Q: What does r²SCAN give for a Zn atom (with a share of the trapped electrons; neighbours O at 1.99, 2.03 and 2.12 Å; nearest metal Ga at 2.46 Å; 4.63 Å from the defect) at interstitial H (charge -1; as a hydroxyl; nearest metals In at 2.6 Å, In at 2.6 Å, Ga at 2.7 Å, Ga at 2.8 Å and In at 2.8 Å) in amorphous InGaZnO4 of low density (5.24 g/cm³) (remark: a learned potential made the glass; metals trap two of the electrons, and in HSE06 such forms are almost never as stable as charge +1)?
A: The change in s-orbital occupation in the atomic sphere relative to the same atom in the defect-free structure is 0.09.

Task: estimate the r²SCAN result for an In atom (with a share of the trapped electrons; neighbours O at 2.05, 2.10 and 2.15 Å; nearest metal In at 2.81 Å; 3.07 Å from the defect) at interstitial H (charge -1; as a hydroxyl; nearest metals In at 2.6 Å, In at 2.6 Å, Ga at 2.7 Å, Zn at 2.8 Å and In at 3.1 Å) in amorphous InGaZnO_x (In/Ga/Zn molar ratio 3/1/2) (remark: a learned potential made the glass; it may ionize in a larger cell; metals trap two of the electrons, and in HSE06 such forms are almost never as stable as charge +1).
Answer: change in s-orbital occupation in the atomic sphere relative to the same atom in the defect-free structure 0.18

Q: What does r²SCAN give for an In atom (with a share of the trapped electrons; neighbours O at 2.16, 2.17, 2.19, 2.20 and 2.61 Å; nearest metal In at 2.96 Å; 3.96 Å from the defect) at an O vacancy holding one H (charge -1; as H on metal; the missing O was bonded to 1 In, 1 Ga and 2 Zn; nearest metals Zn at 1.9 Å, Zn at 1.9 Å, In at 2.5 Å, Ga at 2.9 Å and In at 3.4 Å) in amorphous InGaZnO_x (In/Ga/Zn molar ratio 1/1/2) (remark: a learned potential made the glass; it may ionize in a larger cell; metals trap two of the electrons, and in HSE06 such forms are almost never as stable as charge +1; includes a lasting rearrangement of the glass)?
A: The change in s-orbital occupation in the atomic sphere relative to the same atom in the defect-free structure is 0.05.

Task: estimate the r²SCAN result for a Ga atom (with a share of the trapped electrons; neighbours O at 1.88, 1.97, 1.98 and 1.99 Å; nearest metal Ga at 2.72 Å; 1.74 Å from the defect) at an O vacancy (charge 0; the missing O was bonded to 1 In and 2 Ga; nearest metals Ga at 1.6 Å, Ga at 1.7 Å, In at 2.2 Å, In at 3.3 Å and Ga at 3.5 Å) in a-InGaO (In:Ga = 1:2) (remark: a learned potential made the glass).
Answer: change in s-orbital occupation in the atomic sphere relative to the same atom in the defect-free structure 0.05